Zn$_{4}$Pd$_{15}$Nb [P4/mmm, #123] was studied in r²SCAN, where its (ρλ)_max (worst transport axis) equals 32.4 ×10⁻¹⁶ Ω m².
ZnRh$_{5}$Ta$_{4}$ [P4/mmm, #123] was studied in r²SCAN, where its DOS at the Fermi level equals 0.73 per eV per atom.
Within r²SCAN, GaMn$_{3}$C [Pm$\bar{3}$m, #221] is found to have a DOS at the Fermi level of 0.46 per eV per atom.
Within HSE, MnYbF$_{7}$ [P2$_{1}$, #4] is found to have a calculated E$_{gap}$ of 4.7 eV.
Within r²SCAN, AlGaPtSc [Amm2, #38] is found to have a calculated E$_{gap}$ of 0.0 eV.
MnGeF$_{6}$ [Fm$\bar{3}$m, #225] was studied in r²SCAN+U shifted to the HSE06 gap, where its threshold energy for direct absorption of 10 per micrometer equals 6.52 eV, its optical absorption coefficient for vertical transitions at a wavelength of 589 nm equals 0.00 per μm and its ideal solar cell efficiency η (thickness L = 0.5 μm, direct absorption) equals 0.0 %.
BaSbO2I [Cmcm] was studied in r²SCAN+rVV10, where its mean Bader basin volume V$_{Bader}$ of Ba equals 25.3 Å3, its mean Bader basin volume V$_{Bader}$ of Sb equals 20.9 Å3, its mean Bader basin volume V$_{Bader}$ of O equals 15.0 Å3 and its mean Bader basin volume V$_{Bader}$ of I equals 44.5 Å3.
Within r²SCAN+rVV10, the 119Sn Mössbauer spectrum of Sn$_{3}$MgSe$_{4}$ [R$\bar{3}$m, #166] is found to have a mean isomer shift δ with respect to CaSnO$_{3}$ or SnO$_{2}$ of 3.80 mm/s.